At the r2SCAN meta-GGA level, CdAgSi3As5 [P1] shows a ρ_calc of 4.92 g cm⁻³, an energy relative to competing phases of 56 meV/atom and a cohesive energy of 3.31 eV atom⁻¹.

According to r2SCAN+U, Mn3K2Rb3F12 [P2] has a ρ_calc of 3.74 g cm⁻³ and an energy relative to competing phases of 4 meV/atom.

At the r2SCAN meta-GGA level, TaNaO3 [R-3] shows a ρ_calc of 6.53 g cm⁻³, an energy relative to competing phases of 28 meV/atom and a cohesive energy of 6.38 eV atom⁻¹. In experiments on TaNaO3 (perovskite type, Pnma), the density is 7.119 g/cm³ (X-ray cell volume).

At the r2SCAN+U level, Rb2MoTeF5 [P1] shows a ρ_calc of 3.89 g cm⁻³ and an energy relative to competing phases of 81 meV/atom.

At the GGA-PBEsol level, VMgSrN3 [P21] shows a ρ_calc of 4.00 g cm⁻³.

According to r2SCAN+rVV10, SnBi2Se4 [R-3m] has a ρ_calc of 7.11 g cm⁻³, an energy relative to competing phases of 10 meV/atom and a cohesive energy of 3.21 eV atom⁻¹.

At the r2SCAN meta-GGA level, Zn2Rh2KB [P4/mmm] shows a ρ_calc of 6.32 g cm⁻³, an energy relative to competing phases of 110 meV/atom, a cohesive energy of 3.74 eV atom⁻¹ and a DOS(EF) of 0.14 per eV per atom.

According to r2SCAN meta-GGA, Al4Ga6Au2Pt3 [Immm] has a ρ_calc of 9.37 g cm⁻³, an energy relative to competing phases of 7 meV/atom, a cohesive energy of 4.29 eV atom⁻¹ and a DOS(EF) of 0.35 per eV per atom.

According to r2SCAN meta-GGA, Mn2CuF6 [C2/m] has a ρ_calc of 4.37 g cm⁻³ and a cohesive energy of 4.23 eV atom⁻¹.

At the r2SCAN meta-GGA level, Ti16Ge7C6 [P3m1] shows a ρ_calc of 5.51 g cm⁻³, an energy relative to competing phases of 143 meV/atom, a cohesive energy of 5.85 eV atom⁻¹ and a DOS(EF) of 0.54 per eV per atom.

According to r2SCAN+U, Zn3(BO3)2 [C2] has a ρ_calc of 4.56 g cm⁻³.

At the r2SCAN+rVV10 level, Te2I [Pmmm] shows a ρ_calc of 6.07 g cm⁻³, an energy relative to competing phases of 111 meV/atom, a cohesive energy of 2.11 eV atom⁻¹ and a DOS(EF) of 0.47 per eV per atom. As measured, Te2I (orthorhombic, Pnma) has a density of 5.88 g/cm³.

At the GGA-PBE level, BaMgS2O8 [C2/m] shows a ρ_calc of 3.34 g cm⁻³, an energy relative to competing phases of -8 meV/atom and a cohesive energy of 4.96 eV atom⁻¹.

At the r2SCAN meta-GGA level, Cu7Mn3O10 [C2/m] shows a ρ_calc of 4.68 g cm⁻³, a cohesive energy of 4.42 eV atom⁻¹ and a DOS(EF) of 0.181 per eV per atom.

According to r2SCAN+rVV10, BiLiS2 [R-3m] has a ρ_calc of 5.49 g cm⁻³, an energy relative to competing phases of -9 meV/atom and a cohesive energy of 3.45 eV atom⁻¹.

At the GGA-PBE level, PbSiO3 [Pnma] shows a ρ_calc of 5.72 g cm⁻³, an energy relative to competing phases of 15 meV/atom and a cohesive energy of 5.52 eV atom⁻¹. When PbSiO3 (P2/c) is measured, the density is 6.49 g/cm³ (crystalline).

According to r2SCAN+rVV10, Rb2AuRhI6 [P21/c] has a ρ_calc of 5.76 g cm⁻³, an energy relative to competing phases of 77 meV/atom and a cohesive energy of 2.77 eV atom⁻¹.

According to r2SCAN meta-GGA, Ni5Co7Lu6 [R-3m] has a ρ_calc of 11.10 g cm⁻³, a cohesive energy of 4.88 eV atom⁻¹ and a DOS(EF) of 0.749 per eV per atom.

At the r2SCAN meta-GGA level, BeNbSi [P4/nmm] shows a ρ_calc of 5.52 g cm⁻³, a cohesive energy of 5.35 eV atom⁻¹ and a DOS(EF) of 0.426 per eV per atom.

According to r2SCAN meta-GGA, LiBC2O6 [C2221] has a ρ_calc of 2.16 g cm⁻³, an energy relative to competing phases of 22 meV/atom and a cohesive energy of 5.85 eV atom⁻¹.

According to r2SCAN meta-GGA, CrNiBO4 [Pnma] has a ρ_calc of 4.92 g cm⁻³, an energy relative to competing phases of 17 meV/atom and a cohesive energy of 5.82 eV atom⁻¹.

According to GGA-PBE, RbAuCl4 [C2/c] has a ρ_calc of 3.58 g cm⁻³, an energy relative to competing phases of -86 meV/atom and a cohesive energy of 2.58 eV atom⁻¹. Experiment gives it a density of 4.02 g/cm³ (pycnometry).

At the r2SCAN+U level, V3NbO6 [R32] shows a ρ_calc of 5.26 g cm⁻³ and an energy relative to competing phases of 22 meV/atom.

At the r2SCAN+D4 level, TiH2(BH4) [Pban] shows a ρ_calc of 2.18 g cm⁻³, an energy relative to competing phases of 174 meV/atom and a DOS(EF) of 0.22 per eV per atom.